Formula & Space group & System & Theory & Remark & Result \\
\hline
oxygen-vacancy–hydrogen complex near the interface of an amorphous Al₂O₃ film on amorphous InGaZnO₄ & - & 1.4 Å into the a-Al₂O₃ from interface 2 & HISS & one site in one model; a nearby site is lower; a lower state of another sort isn't counted; a lower structure may be missing; the passivant doesn't stay bonded at the defect; includes a wider rearrangement of the stack; its depth differs with its charge; not checked against measurements & detachment energy of hydrogen as a free atom when the Fermi level lies at the valence band edge of amorphous InGaZnO₄ 5.62 eV; hydrogen binding energy (positive when bound, relative to the free atom) for a midgap Fermi level in amorphous InGaZnO₄ 3.84 eV \\
TiN(001)/m-HfO₂(010)/TiN(001) (+3.7 O/nm²) & - & O atom (bonded to 3 Hf at 2.00 to 2.08 Å; 3.1 Å from the defect's centre; 4.4 Å into the monoclinic HfO2(010) from the electrode's outer plane) at interstitial O (1.7 Å into the monoclinic HfO2(010) from the electrode's outer plane) in a stack & PBEsol ΔSCF on r2SCAN geometries & atoms' shifts narrowly missed their lab check; one small model of the interface; includes a wider rearrangement of the stack; the shift's zero is unsure by a few tenths of an eV & O 1s BE shift (zero at the mean line of defect-free monoclinic HfO₂(010), 3–5.5 Å from the metal) -0.11 eV; initial-state contribution to the O 1s core-level shift relative to the average line 3 to 5.5 Å from the metal in defect-free monoclinic HfO₂(010) -0.15 eV; final-state (screening) component of the O 1s binding-energy shift with respect to the mean peak position 3–5.5 Å from the metal in monoclinic HfO₂(010) without the defect 0.04 eV \\
wurtzite aluminium nitride & #186 & P incorporated on the Al sublattice, charge -3, spin 1/2, about C1 symmetry, nucleus: Al with 4 N at 1.86 to 1.92 Å and 1 P at 2.55 Å, 2.55 Å from the atom with the most spin & PBEsol on HSE06 geometries & this charge is never the stable one & ²⁷Al nuclear quadrupole coupling constant (NQCC) -3.86 MHz; net spin within the atom's Voronoi cell 0.018 electrons \\
e + BF → B+ + F- + e (ion-pair production, gas phase) & - & - & ωB97M-V//ωB97X-D3(BJ) & not checked against measurements & Eth (thermochemical, 0 K) 12.80 eV \\
substitutional defect B_S in an unsupported 1T-HfS₂ sheet one monolayer thick & - & - & hybrid DFT (HSE06) & depends on the cell's size; a lower bound, as the guest's own compounds aren't counted; not checked against measurements & formation enthalpy of the neutral defect, ΔHf(q = 0), Hf-rich, B chemical potential set by α-B 3.16 eV; formation enthalpy of the neutral defect, ΔHf(q = 0), S-rich, B chemical potential set by α-B 5.81 eV \\
fluorine substituting for oxygen in amorphous indium zinc oxide with In:Zn = 2:1 & - & O site, original bond lengths 1.98 Å (Zn) and 2.12, 2.12, 2.59 Å (In) & HSE06 (relaxed in HSE06) & a learned potential made the glass; not checked against measurements; one site in one model & energy of reaction of ½F₂ with the oxygen vacancy of charge 0 to give a filled site of charge +1 (Fermi level at the bottom of the conduction band, negative if energetically favourable) -5.82 eV; energy of reaction of ½F₂ with the oxygen vacancy of charge +2 to give a filled site of charge +1 (Fermi level at the bottom of the conduction band, negative if energetically favourable) -4.31 eV \\
hydrolytic scission of the Si–N linkage of SiF₃-N(SiH₃)₂, a molecular model of silicon nitride, facilitated by F⁻ in aqueous medium & - & 3 extra explicit H2O, [etchant] = 1 M, second alternative to the lowest path found, associative & LC-ωPBE-D3(BJ)/SMD//B3LYP-D4 & this method missed its lab check; rough, as a constrained structure stands in for a saddle; ωB97M-V's Si-N barriers are far below those from measured etch rates & overall free-energy barrier ΔG‡ (25 °C, largest climb from the reactants or any earlier minimum) 77.1 kJ/mol \\
gas-phase reaction AlMe3(PH3) → AlMe3 + PH3 & - & - & PBE0-D3(BJ) & this method missed its lab check & DH_298 (bond dissociation enthalpy) 47.6 kJ/mol; reaction entropy change at 298 K, 1 bar 142 J/(mol K) \\